TcLiP (space group P4/nmm, No. 129)
functional: PBEsol
shear modulus μ: 38 GPa
modulus of elasticity in tension: 99 GPa